Computed values

r²SCAN+rVV10 gives C12H10Mn2N4O10 (space group #14) an avg. Bader vol. (Mn) of 10.5 Å3, an avg. Bader vol. (C) of 7.8 Å3, an avg. Bader vol. (O) of 16.5 Å3, an avg. Bader vol. (N) of 14.2 Å3 and an avg. Bader vol. (H) of 4.0 Å3.

DFT-r2SCAN gives Y2Pd6As3 (space group #189) a main component Vzz of the EFG tensor at Y of 3.87 ×10²¹ V/m², a (Vxx − Vyy)/Vzz at the Y site of 0.00, a main component Vzz of the EFG tensor at As of -0.58 ×10²¹ V/m², a (Vxx − Vyy)/Vzz at the As site of 0.72, an absolute value of eQV_zz/h at the arsenic nucleus of 4.34 MHz and an As NQR frequency ν_NQR (highest line) of 2.35 MHz.

DFT-HSE06 predicts that EuCuScTe3 (space group Cmcm) has a calculated direct band gap of 0.95 eV.

DFT-r2SCAN gives W2RhPt5 (space group #38) a small-sphere absorption in water over the 400–700 nm range of 7.0 μm²/μm³ and a small-sphere absorption in water over the 700–1350 nm range of 3.0 μm²/μm³.

DFT-r2SCAN predicts that La2Pd8B (space group #38) has a Re εr at 633 nm wavelength of -1.5 and an ε2 at 633 nm of 23.

r²SCAN+U+rVV10 gives TaVBr6 (space group #162) a density of states effective mass for electrons of 4.1 mₑ, a conduction-band effective DOS at room temperature of 2.1e+20 cm^-3, an E(next same-spin CB) − E(lowest CB) of 0.00 eV, an effective hole mass of 1.2 mₑ, a hole density-of-states effective mass of 2.5 mₑ and an effective density of states for holes at room temperature of 1e+20 cm^-3.

DFT-r2SCAN predicts that Sc2MgZn (space group P4/mmm) (remark: metallic, and in good metals electrons carry most of the heat) has a Wiedemann–Franz electronic thermal conductivity at room temperature of 18 W m⁻¹ K⁻¹, a Pugh ratio (K/G) of 1.86, a longitudinal elastic wave velocity (vl) of 5.46 km/s, a transverse sound velocity of 3.05 km/s, an average sound speed v_avg of 3.40 km/s, a TD of 367 K and a κph,min of 0.85 W m⁻¹ K⁻¹.

DFT-r2SCAN predicts that parahopeite (Zn3(PO4)2·4H2O) has a main component Vzz of the EFG tensor at P of 1.22 ×10²¹ V/m² and a (Vxx − Vyy)/Vzz at the P site of 0.59.

r²SCAN+rVV10 predicts that TiSnS2 (space group #156) has a maximum ρλ over the transport axes of 23.7 ×10⁻¹⁶ Ω m².

DFT-r2SCAN predicts that Sr8Al3 (space group #2) has a ΔHf of -0.1 eV per atom.

r²SCAN+U predicts that K2ScPuO6 (space group #225) has a hull distance of 18 meV/atom and a density ρ of 5.52 g/cm^3.

r²SCAN+rVV10 shifted to the HSE06 gap gives AgBi2O3F (space group #11) a static refractive index n(0) of 2.29, an ε_inf of 5.27, a real part of the complex refractive index at 589 nm of 2.41, a static electronic birefringence of 0.144, a Δn at 589 nm of 0.170 and a lowest photon energy with direct absorption coefficient α_dir ≥ 1 μm⁻¹ of 2.98 eV.